crystal & space group & system & theory & remark & directional harmonic mean hole mass ⟨1/m$_h$*⟩⁻¹ [m0] \\
\hline
m-zirconium dioxide & - & sheared by +3% between the [010] and [100] axes & LAK & doubtful & 2.590 \\
C10H10Cl4N2Pt & C2/m & at 6 GPa & LDA & - & 2.869 \\